DFT results

Formula	System	Functional	Remark	Segregation energy from a substitutional site in bulk NiAl (negative if bound) (most stable site) [eV]
Ta substituting for Ni at the Σ3 (112)[11̄0] symmetric tilt grain boundary in NiAl with the CsCl structure	one segregated atom for every 0.80 nm² of boundary	RPBE	not checked against measurements	-0.72